Simulation summary

Compound & Symmetry & Case & Functional & Remark & Binding energy to the dislocation in charge state +1 (positive = attractive) [eV] \\
\hline
cubic silicon carbide (SiC) & F-43m, #216 & substitutional Ta on the Si site at the Si core of a Lomer dislocation, Burgers vector 1/2⟨110⟩, line along ⟨110⟩, glide plane (001), core structure: 5/7 ring, one defect per 12.3 Å of line & dielectric-dependent r2SCAN hybrid on r2SCAN geometries & the same calculation in r2SCAN missed its lab check in Si; the crystal between the cell's cores is strongly sheared & 1.49 \\